| compound | symmetry | case | theory | result | measured |
|---|---|---|---|---|---|
| SrLa3Cu4O12 | Im-3, no. 204 | - | DFT-r2SCAN | mass per unit volume 6.98 g/cm^3; atomisation energy per atom 5.26 eV per atom; N(E_F) 0.196 per eV per atom | - |
| LaPt3 | R-3m | - | DFT-PBE | mass per unit volume 15.29 g/cm^3; energy relative to the most stable decomposition products 6 meV/atom; atomisation energy per atom 6.15 eV per atom; N(E_F) 0.88 per eV per atom | - |
| ZrMn4As2 | P42/mnm, no. 136 | - | DFT-PBEsol | mass per unit volume 8.29 g/cm^3; N(E_F) 0.70 per eV per atom | - |
| Chevrel-phase BaMo6S8 | - | - | DFT-r2SCAN | mass per unit volume 5.33 g/cm^3; energy relative to the most stable decomposition products -12 meV/atom; atomisation energy per atom 5.01 eV per atom; N(E_F) 0.20 per eV per atom | - |
| NaCl-type LaS | - | - | DFT-PBE | mass per unit volume 5.58 g/cm^3; energy relative to the most stable decomposition products -270 meV/atom; atomisation energy per atom 5.82 eV per atom; N(E_F) 0.63 per eV per atom | density = 5.61 g/cm³ (cubic, 298 K), cohesive energy = 281.16 kcal/mol |
| Sr4PbO5 | P21/m, no. 11 | - | r2SCAN+rVV10 | mass per unit volume 6.19 g/cm^3; energy relative to the most stable decomposition products 29 meV/atom; atomisation energy per atom 5.17 eV per atom | - |
| cubic LaTiO3 | Pm-3m, no. 221 | without spin polarization | DFT-PBE | mass per unit volume 6.31 g/cm^3; atomisation energy per atom 6.95 eV per atom; N(E_F) 0.43 per eV per atom | - |
| Ra2AgFeS4 | P21/m, no. 11 | - | r2SCAN+rVV10 | mass per unit volume 5.88 g/cm^3; energy relative to the most stable decomposition products -24 meV/atom; atomisation energy per atom 4.39 eV per atom | - |
| ordered MnSe0.25S0.75 | P3m1, no. 156 | - | DFT-r2SCAN | mass per unit volume 3.69 g/cm^3; energy relative to the most stable decomposition products 10 meV/atom; atomisation energy per atom 4.10 eV per atom | - |
| Li2Mo3Se4 | P1, no. 1 | - | DFT-r2SCAN | mass per unit volume 6.07 g/cm^3; energy relative to the most stable decomposition products -6 meV/atom; atomisation energy per atom 4.25 eV per atom | - |
| KNaCaBr4 | Imma, no. 74 | - | DFT-r2SCAN | mass per unit volume 2.74 g/cm^3; energy relative to the most stable decomposition products 53 meV/atom; atomisation energy per atom 3.37 eV per atom | - |
| Mn2SnSb | Pmmn, no. 59 | - | DFT-r2SCAN | mass per unit volume 6.89 g/cm^3; atomisation energy per atom 3.19 eV per atom; N(E_F) 0.351 per eV per atom | - |
| Ba2NdMoO6 | P-1, no. 2 | - | r2SCAN+U | mass per unit volume 6.47 g/cm^3; energy relative to the most stable decomposition products 4 meV/atom | - |
| KFe2As2 | I4/mmm, no. 139 | - | DFT-r2SCAN | mass per unit volume 4.61 g/cm^3; energy relative to the most stable decomposition products -50 meV/atom; atomisation energy per atom 3.55 eV per atom; N(E_F) 0.39 per eV per atom | - |
| Li4ScCoSn2 | R3m, no. 160 | - | DFT-r2SCAN | mass per unit volume 4.51 g/cm^3; energy relative to the most stable decomposition products 46 meV/atom; atomisation energy per atom 3.11 eV per atom; N(E_F) 0.47 per eV per atom | - |
| Ca3MgSn2 | I-42d, no. 122 | - | DFT-r2SCAN | mass per unit volume 3.19 g/cm^3; energy relative to the most stable decomposition products 83 meV/atom; atomisation energy per atom 3.04 eV per atom | - |
| PbFCl-type SrClF | - | - | DFT-r2SCAN | mass per unit volume 3.98 g/cm^3; energy relative to the most stable decomposition products -57 meV/atom; atomisation energy per atom 4.91 eV per atom | - |
| double perovskite Ba2CoWO6 | - | - | DFT-PBE | mass per unit volume 7.52 g/cm^3; energy relative to the most stable decomposition products 42 meV/atom; atomisation energy per atom 5.89 eV per atom | - |
| Li7Al | Pm-3, no. 200 | - | DFT-PBE | mass per unit volume 0.86 g/cm^3; atomisation energy per atom 1.86 eV per atom; N(E_F) 0.36 per eV per atom | - |
| CoRhP | Pnma | - | DFT-PBE | mass per unit volume 9.02 g/cm^3; energy relative to the most stable decomposition products 50 meV/atom; atomisation energy per atom 5.36 eV per atom; N(E_F) 0.88 per eV per atom | - |
| Na6Ge2O7 | P-421m | - | DFT-r2SCAN | mass per unit volume 3.21 g/cm^3; energy relative to the most stable decomposition products 29 meV/atom; atomisation energy per atom 4.15 eV per atom | - |
| RbAu2 | P6/mmm, no. 191 | - | DFT-r2SCAN | mass per unit volume 8.71 g/cm^3; energy relative to the most stable decomposition products 81 meV/atom; atomisation energy per atom 2.77 eV per atom; N(E_F) 0.21 per eV per atom | - |
| NbPtAl | Cmcm, no. 63 | - | DFT-r2SCAN | mass per unit volume 11.13 g/cm^3; N(E_F) 0.60 per eV per atom | - |
| MgGeO2(OH)2 | P21/c, no. 14 | - | DFT-r2SCAN | mass per unit volume 4.38 g/cm^3; energy relative to the most stable decomposition products 33 meV/atom; atomisation energy per atom 4.54 eV per atom | - |
| K2ZrS3 | Cmc21, no. 36 | - | DFT-PBE | mass per unit volume 2.47 g/cm^3; energy relative to the most stable decomposition products -120 meV/atom; atomisation energy per atom 4.36 eV per atom | - |
| YAlO3 | I4/mcm | - | DFT-r2SCAN | mass per unit volume 5.42 g/cm^3; energy relative to the most stable decomposition products 45 meV/atom; atomisation energy per atom 6.84 eV per atom | YAlO3 (orthorhombic, Pnma): density = 5.35 g/cm³ (single crystal, undoped) |
| SrNi2F6 | Fm-3m, no. 225 | - | r2SCAN+U | mass per unit volume 4.31 g/cm^3; energy relative to the most stable decomposition products 72 meV/atom | - |
| double perovskite Ba2CdReO6 | - | - | DFT-r2SCAN | mass per unit volume 7.66 g/cm^3; energy relative to the most stable decomposition products -20 meV/atom | - |
| Pb2LaF7 | R-3m | - | r2SCAN+rVV10 | mass per unit volume 7.26 g/cm^3; energy relative to the most stable decomposition products 37 meV/atom; atomisation energy per atom 5.01 eV per atom | - |
| K2Ga3Te4 | C2/m, no. 12 | - | r2SCAN+rVV10 | mass per unit volume 4.38 g/cm^3; energy relative to the most stable decomposition products 24 meV/atom; atomisation energy per atom 3.05 eV per atom | - |
| SrAg2In3 | P6/mmm, no. 191 | - | DFT-r2SCAN | mass per unit volume 7.26 g/cm^3; energy relative to the most stable decomposition products 35 meV/atom; atomisation energy per atom 2.77 eV per atom; N(E_F) 0.33 per eV per atom | - |
| MgMnFeCl6 | Pnn2, no. 34 | - | r2SCAN+U | mass per unit volume 2.94 g/cm^3; energy relative to the most stable decomposition products 25 meV/atom | - |